DFT results

crystal	space group	case	functional	remark	result	observed
WOSe₃	P2/c	-	HSE06	-	calculated smallest valence-to-conduction band separation at the same k-point 0.74 eV	-
AcRhSi3	I4mm	-	r²SCAN	-	V/N 18.9 Å3/atom	-
HgSO₄	Pmn2₁	-	r²SCAN	-	E_f -1.14 eV per atom	formation enthalpy -704.2 kJ/mol (orthorhombic, 298 K)
ZrAs2O7	C2/c	neutral O vacancy	r²SCAN	-	total magnetic moment change ΔM upon vacancy formation 0.00 μ_B	-
CsCu₃O₂	P2₁/m	-	HSE06	-	calculated smallest valence-to-conduction band separation at the same k-point 2.23 eV	-
KLaZrO₄	P4̄2₁m	-	r²SCAN	-	E_f -3.32 eV per atom	-
GdY₂Zn₃	P4/mmm	-	r²SCAN	-	net magnetization 1.33 μB/atom	-
Nb2O4BrCl	Pmn21	-	r²SCAN	-	net magnetization 0.00 μB/atom	-
a hole in rutile SnO2 at strains of −0.8% and 0%	-	-	HSE with exact exchange tuned to Koopmans' condition for each design	-	E_ST 0.276 eV; polaron hopping barrier 0.331 eV; optical trap depth 1.69 eV; residual energy E_res once the hole has left 0.000 eV	-
CN-functionalized carbon face of −0.5%-strained 3C-SiC(111)	-	-	LDA	counted from the hydrogen-terminated face	Δ(surface stress) -1.97 N/m	-
CaAcNi₄	P6/mmm	-	r²SCAN	the magnetic order is undecided	net magnetization 0.00 μB/atom	-
Zn₂GaSe₃I	P1	-	r2SCAN+rVV10	-	calculated band gap E_g 2.01 eV	-